DFT results

At the SevenNet-0+D3(BJ) (machine-learned potential) level, TiSnGe2O8 in No. 71 shows an isotropic aggregate V_S of 4.187 km/s and a Θ_D (elastic) of 634.8 K.
At the DFT (r2SCAN) level, a Bi_Mg center in MgTiF6 in No. 225 (1 in 4) shows a total spin moment per cell of 1 μ_B and a highest spin magnetic moment among all atomic sites of 0.269 μ_B.
According to DFT (r2SCAN), La2AgSi2 in C2/m has a lattice parameter a of 11.23 Å, a b of 4.478 Å, a lattice parameter c of 11.15 Å, a mass density of 5.992 g/cm³, a mean nearest-neighbour (NN) spacing of 2.759 Å and a conventional-cell β of 119.1 °.
At the DFT-LDA level, a Ge_P center (site 1 of 7) in Ga7AlP7As in No. 8 (1 in 14) (remark: doubtful) shows a total spin moment per cell of 0.005 μ_B and a highest spin magnetic moment among all atomic sites of 0.001 μ_B.
According to r²SCAN+D4, a V_Al^{0} center (site 3 of 3) in InAl3P3As in No. 25 (32-atom cell) (remark: doubtful: the moment doesn't fit the electron count, so bands are partly filled on this k-mesh) has a calculated max. energy gap near E_F of 1.232 eV and a calculated energy separation between the highest filled and lowest empty states of 0.000 eV.
According to DFT (r2SCAN), an O_N center (site 2 of 4) in Hf2Ti3CN4 in No. 107 (1 in 20) has a lattice parameter a of 3.103 Å, a lattice parameter c of 22.05 Å, a mean distance between the dopant and its 6 nearest neighbours of 2.317 Å and a relative change in mean atomic volume of 0.129 %.
According to MS1, the (100) face of tetragonal perovskite CsSrCl3 (11.6 Å film) has a calculated band gap of 5.38 eV.
At the hybrid DFT (HSE06) level, the (100) face of Al6AsSb5 in No. 5 (12.9 Å film) shows a mean nearest-neighbour (NN) spacing of 2.579 Å, a film thickness measured between the outermost atomic centers of 11.27 Å and a min. internuclear distance of 2.450 Å.